Within vdW-DF2, La2Te2S in R-3m, #166 is found to have a formation energy from the elements of -1.77 eV per atom.
Within DFT-LDA, La3Cu in P4/mmm (remark: doubtful: it includes the strain energy of another functional's geometry) is found to have a formation energy from the elements of 0.02 eV per atom.
Pd2SiGeS6 in Cm, #8 was studied in DFT-LDA (remark: doubtful: it includes the strain energy of another functional's geometry), where its formation energy from the elements equals -0.53 eV per atom.
Within r²SCAN, Ag2AlBTeSe3 in P1, #1 is found to have a formation energy from the elements of -0.35 eV per atom.
K2Mg2PAs in P4mm was studied in PET-MAD-S 1.6 (machine-learned potential), where its formation energy from the elements equals -0.84 eV per atom.
ZrTiSnSe6 in P3m1, #156 was studied in GAM (remark: doubtful: it includes the strain energy of another functional's geometry), where its formation energy from the elements equals -0.53 eV per atom.
AuSbAs2 in I-42d, #122 was studied in HSE, where its formation energy from the elements equals 0.10 eV per atom.
Within GGA-PBEsol, Hg3ZnSe2Te2 in R3m is found to have a formation energy from the elements of -0.22 eV per atom.
Within HSE, Ta2Cu2In in I4/mmm, #139 is found to have a formation energy from the elements of 0.15 eV per atom.
TiZr2S3Se3 in P3m1, #156 was studied in rVV10, where its formation energy from the elements equals -1.41 eV per atom.
Within GGA-PBEsol, BeZn3Cd2S4Se2 in P1, #1 is found to have a formation energy from the elements of -0.75 eV per atom.
ZnSb2Te in R3m, #160 was studied in PBEsol+D3, where its formation energy from the elements equals -0.02 eV per atom.